{"formula": "C14 Laves phase Na2Ba", "sg": "P63/mmc", "case": "r2SCAN structure", "xc": "r2SCAN", "remark": "a lower, magnetic state may exist", "mean Fermi velocity [×10⁵ m/s]": 3.75}